First-principles data

ωB97M-V/SMD//B3LYP-D4 with no outer waters predicts that the [Cu(H₃SiO₄)₂(H₂O)₄] species in an aqueous medium (octahedral, doublet, ligand bound by 2 O, protonated at O ×6; ligand, in any protonation state: silicate) has a lowest Wiberg bond order from Cu to the ligand's O of 0.24, a highest Wiberg bond order from Cu to the ligand's O of 0.25, a min. Cu–O(aqua) Wiberg bond order (WBO) of 0.05 and a max. WBI(Cu–OH2) of 0.15.